Simulation summary

We ran rev-vdW-DF2//r2SCAN+rVV10 on (tert-butyl)(dimethylamino)dimethylsilane adsorbed on amorphous SiO2 with 4.1 OH/nm² (1.45 nm² cell) (remark: not checked against measurements; one patch of a glass that a learned potential made; the slab has a lower form) and found that its molecular adsorption energy, E(surface + molecule) − E(surface) − E(molecule) is -1.01 eV.
When TiCl4 adsorbed on a full inhibitor layer of acetic acid (bound by AcOH + NH2* → C2H3O2* + NH3; 4.3 per nm²), less one molecule per cell, on amorphous Si3N4 with 4.3 NH2 and 4.3 NH per nm² (1.16 nm² cell) is calculated with optB88-vdW//r2SCAN+rVV10 (remark: not checked against measurements; one patch of a glass that a learned potential made; the slab has a lower form), the molecular adsorption energy, E(surface + molecule) − E(surface) − E(molecule) is -1.40 eV.
We ran r2SCAN+rVV10 on bis(ethylbenzene)molybdenum adsorbed on a full inhibitor layer of aniline (bound by aniline → C6H6N* + ½ H2; 2.0 per nm²), less one molecule per cell, on bare W(110) (1.48 nm² cell) (remark: not checked against measurements; a structure isn't fully relaxed) and found that its molecular adsorption energy, E(surface + molecule) − E(surface) − E(molecule) is -3.49 eV.